When Sn_Ge (6-fold site) in Al6Ge5 (R-3c, #167) (on 1 of 20 sublattice sites) is calculated with PET-OMat-S (machine-learned potential), the substitution energy is 0.41 eV.
We ran GAM on a neutral Be-on-Zn antisite (site 3 of 6) in BePbZn6S8 (Cm) (32-atom cell, from the pure elements) (remark: doubtful: it includes the strain energy of another functional's geometry) and found that its formation enthalpy is 0.41 eV.